Simulation summary

formula & symmetry & case & theory & remark & acceptor level (0/−) above E_v [eV] & acceptor level (0/−) below E_c [eV] \\
\hline
silver cadmium gallium selenide (AgCd2GaSe4) & I-42m & substitutional Mg on the Ga site (Mg_Ga) & r2SCAN+rVV10 with HSE06 band edges & further charges may be stable & 0.32 & 1.13 \\